Computed values

1. MnRh6Cd4In in Amm2: r²SCAN heat of formation -0.2 eV/atom
2. Sr2MoO5 in C2/m: HLE17 calculated max. energy gap near EF 2.027 eV, calculated gap between the highest occupied and lowest unoccupied levels 2.027 eV
3. PdNiF6 in R-3, (11-20) surface, 4.9 Å film: HISS valence band maximum below the vacuum level 11.5 eV
4. CaLaPd5P2 in P4/mmm, substitutional Hf on the Ca site, substitution level 1/4: r²SCAN a-axis lattice constant 4.191 Å, c 8.829 Å, doped-site bond distance d_avg, averaged over the 12 nearest neighbours 2.854 Å, lattice volume change on a per-atom basis -0.554 %
5. Co2NiCu2 in I4mm: MACE-MPA-0 (machine-learned potential) (remark: without LO-TO splitting) highest-frequency Γ mode without LO–TO splitting 245 cm⁻¹
6. Cu2GaAlO4 in P-3m1, substitutional Mg on the Cu site, 12.5% Mg doping: r²SCAN (remark: doubtful: two programs disagree under PBEsol) total spin moment ms of the cell 0.960 Bohr magnetons
7. ordered Sn0.5Ge6.5C in Cm, neutral Ge monovacancy (site 13 of 13), cell size N_atoms = 48: r²SCAN (remark: doubtful: a label or description may not fit the structure that was computed) average DOS within approximately ±0.4 eV of the Fermi level 0.169 states/eV per atom
8. Hf3SnN2 in P63/mmc, neutral Hf monovacancy (6-fold site), cell size N_atoms = 36: GGA-PBEsol average DOS within approximately ±0.4 eV of the Fermi level 0.312 states/eV per atom
9. Cd4Hg4S5Te3 in Pm, neutral S monovacancy (site 4 of 5), 32-atom supercell, referenced to the pure elements: r2SCAN+D4 ΔEf 1.4 eV
10. tetragonal perovskite SrSnO3: optB88-vdW heat of formation -2.5 eV/atom
11. TiCu2 in P6/mmm: HSE average DOS within approximately ±0.4 eV of the Fermi level 0.568 states/eV per atom
12. PuOF in P4/nmm, (100) surface, 9.8 Å film: GGA-PBEsol magnetic moment per atom 1.7 μ_B/atom
13. Ga5PAs3Sb in Cm, (0 1 0) face, 6.0 Å thick film: HSE valence band maximum below the vacuum level 5.4 eV
14. Fe2CoAl4 in I4/mmm, neutral antisite Co on the Al sublattice, 28-atom supercell, referenced to the pure elements: SevenNet-l3i5 (machine-learned potential) ΔEf 1.4 eV
15. AgCu6In in P-6m2: r²SCAN a-axis lattice constant 5.355 Å, c 4.309 Å
16. GeBiSbTe4, substitutional Pb on the Bi site in a sheet, substitution level 1/4: LDA (remark: doubtful: the k-mesh, or the interpolation on it, may be too coarse) workfunction 5.4 eV